the magnesium indium telluride Mg$_{2}$In$_{2}$Te$_{5}$ (P$\bar{3}$m1, no. 164) was studied in the study of doping limits (r2SCAN+rVV10, against HSE06's band edges), where its n-type pinning energy below the CBM equals 0.23 eV and its Fermi-level limit for hole doping, measured upward from the top of the valence band equals 0.45 eV. Within the study of doping limits (r2SCAN, against HSE06's band edges), TiAs2O7 (C2/c) is found to have an n-type pinning energy below the CBM of 0.34 eV. Within the study of doping limits (r2SCAN+rVV10, against HSE06's band edges), the silver aluminum tin selenide AgAlSnSe$_{4}$ (I$\bar{4}$, no. 82) is found to have an n-type pinning energy below the CBM of 0.70 eV and a Fermi-level limit for hole doping, measured upward from the top of the valence band of 0.56 eV. wurtzite-stannite Cu$_{2}$MgSiS$_{4}$ was studied in the study of doping limits (r2SCAN+rVV10, against HSE06's band edges), where its n-type pinning energy below the CBM equals 2.05 eV, its Fermi-level limit for hole doping, measured upward from the top of the valence band equals 0.14 eV and its lesser of the p-type doping limit above E$_{V}$ and the n-type doping limit below E$_{C}$ equals 0.14 eV.